Simulation summary

crystal	space group	method	CIELAB lightness L*	a* coordinate in CIELAB color space	colour coordinate b*	chroma in the CIE L*a*b* colour space
Sr2AgGa2	C2/m	r2SCAN	79	-4	6	7
Zr6WGa2	P-62m	r2SCAN	78	0.00	4	4
SrMg4Au2	P4_2/mnm	r2SCAN	90	-2	3	3
ZrWMo	Imma	r2SCAN	83	-2	2	3
Sc2BiS	R-3m	r2SCAN	74	-1	1	2
NiRuGe4	I4/mcm	r2SCAN	73	2	-2	3
Sc2HfRh5B2	P4/mbm	r2SCAN	72	3	2	4
VCrPd	P4/nmm	r2SCAN	80	1	2	3
LaY2Sb3	Immm	r²SCAN+rVV10	68	0.00	1	1
ScHf3Co2	Pmc2_1	r2SCAN	76	2	-1	2
Pt4Sn5	P6_3/mmc	r2SCAN	78	0.00	-3	3
Ta2C	Pnma	r2SCAN	77	1	3	3